First-principles data

compound & symmetry & system & method & result & measured \\
\hline
tetragonal RhZrSr$_{3}$O$_{7}$ & I4mm & - & DFT-PBEsol & density of states within about 0.4 eV of the Fermi level 0.374 states/eV per atom; spin polarisation near the Fermi level -29.76 %; largest spin moment on one atom 0.569 μB & - \\
In4ScSbAs5N & P3m1 & on the lattice of In4ScAlAs5N & DFT (LDA) & density of states within about 0.4 eV of the Fermi level 0.264 states/eV per atom & - \\
hexagonal Co$_{6}$TiGe$_{6}$ & P6/mmm & -3% biaxial strain parallel to (0001) & DFT-PBEsol & density of states within about 0.4 eV of the Fermi level 0.775 states/eV per atom; mean in-plane stress, positive in tension -12.90 GPa & - \\
antiperovskite Mn3GaC & Pm-3m & spins ferromagnetic & DFT-PBEsol & density of states within about 0.4 eV of the Fermi level 0.871 states/eV per atom; spin polarisation near the Fermi level -28.20 %; largest spin moment on one atom 1.179 μB & Mn3GaC (cubic perovskite type, Pm-3m): ordered moment = 1.8 μB (for Mn, 4.2 K, antiferromagnetic state, neutron diffraction) \\